GaN, Au dopant on a Ga site, -2 charge state, 1 × 10²⁰ defects per cm³, at 300 K within the relaxation time approximation, excluding scattering by free carriers by r2SCAN + T-matrix and Boltzmann transport (remark: this method missed its lab check on dopants that give free carriers; the defect's scattering is probably a little low) → frequency up to which the spectral thermal conductivity integrates to 50% of κ_lat 3.4 THz, phonon mean free path at 50% cumulative thermal conductivity 97 nm
α-Ga2O3, Mg dopant on a Ga site, +1 charge state, 1 × 10²⁰ defects per cm³, at 300 K within the relaxation time approximation, excluding scattering by free carriers by PBEsol (partly with r2SCAN force constants) + T-matrix and Boltzmann transport (remark: the same calculation in r2SCAN missed its lab check on dopants that give free carriers; the defect's scattering is probably a little low) → frequency up to which the spectral thermal conductivity integrates to 50% of κ_lat 2.4 THz, phonon mean free path at 50% cumulative thermal conductivity 59 nm
ZnInGaO4 in R3m, Si dopant on an O site, ordered model, (1 Zn + 3 In)-coordinated O site, charge +4, Si relaxed off the site, like an interstitial beside a vacancy, no free-carrier scattering, 1e20 defects/cm³, 300 K, relaxation-time approximation by PBEsol (partly with r2SCAN force constants) + T-matrix and Boltzmann transport (remark: the same calculation in r2SCAN missed its lab check on dopants that give free carriers; the defect's scattering is probably a little low; the real, disordered material conducts heat much less well; rough, as an atom is too loosely held to be harmonic) → frequency up to which the spectral thermal conductivity integrates to 50% of κ_lat 1.2 THz, phonon mean free path at 50% cumulative thermal conductivity 180 nm